Al2BPAs2 (No. 156), Cd-for-Al substitution (Cd(Al)) (next to 3 As and 1 P), 1-in-8 replacement
functional: MACE-MPA-0 (machine-learned potential)
substitution energy: 1.5 eV

NaO4I (C2/c), Mg substituting for Na, 1 in 4
functional: r2SCAN meta-GGA
substitution energy: -1.0 eV

Nb5Si2P (Fmmm), Ge substituting for Si, 1 in 8
functional: DFT (PBEsol)
substitution energy: 0.6 eV

W2NaRb3O8 (No. 164), P-for-O substitution (P(O)) (2-fold site), 1-in-16 replacement
functional: r2SCAN meta-GGA
substitution energy: 5.3 eV

In4AgPd3Ba2 (No. 21), Pb-for-In substitution (Pb(In)) (site 2 of 3), 1-in-12 replacement
functional: BEEF-vdW
substitution energy: 0.2 eV

Sn3GeSi6 (R3m), Bi substituting for Sn (site 2 of 3), 1 in 12
functional: DFT-LDA
remark: doubtful: it includes the strain energy of another functional's geometry
substitution energy: 1.0 eV

chalcopyrite CdSiAs2 (I-42d), Ag substituting for Si, 1 in 8
functional: OFR2
remark: doubtful: it includes the strain energy of another functional's geometry
substitution energy: 2.2 eV

Ga4SnSb2Te (I-42m), As substituting for Te, 1 in 4
functional: r²SCAN+D3(BJ)+SOC
remark: doubtful: it includes the strain energy of another functional's geometry
substitution energy: 0.2 eV

Ruddlesden–Popper Sr3Ti2O7 (I4/mmm), Sb substituting for Ti, 1 in 8
functional: AM05
remark: doubtful: it includes the strain energy of another functional's geometry
substitution energy: 7.5 eV

hexagonal-diamond Ge (P63/mmc), Cl substituting for Ge, 1 in 36
functional: DFT-LDA
remark: doubtful: it includes the strain energy of another functional's geometry
substitution energy: 1.3 eV

Al2YLa (No. 123), Pb-for-Al substitution (Pb(Al)), 1-in-16 replacement
functional: PET-OMat-S (machine-learned potential)
substitution energy: 0.0 eV

1T-PtSe2 (No. 164), Cd-for-Pt substitution (Cd(Pt)), 1-in-9 replacement
functional: DFT-LDA
remark: doubtful: it includes the strain energy of another functional's geometry
substitution energy: 0.1 eV

XA-type GaCoMn2, Cd-for-Mn substitution (Cd(Mn)) (next to 4 Co and 4 Mn), 1-in-16 replacement
functional: PET-OMat-S (machine-learned potential)
substitution energy: 2.0 eV

Cu3PS4 (No. 31), Te-for-Cu substitution (Te(Cu)) (site 1 of 2), 1-in-12 replacement
functional: vdW-DF-C09
remark: doubtful: it includes the strain energy of another functional's geometry
substitution energy: 2.8 eV

Heusler GaMnCo2, Al-for-Mn substitution (Al(Mn)), 1-in-8 replacement
functional: DFT (PBEsol)
substitution energy: -0.8 eV

L12 TiPt3 (Pm-3m), Be substituting for Pt, 1 in 24
functional: DFT-LDA
remark: doubtful: it includes the strain energy of another functional's geometry
substitution energy: 1.0 eV